DFT results

Compound; Symmetry; System; Theory; Volume per atom [Å³ per atom]
IrCu2Al6; P2/m; at 8 GPa; PET-OMAD-S (machine-learned potential); 15.2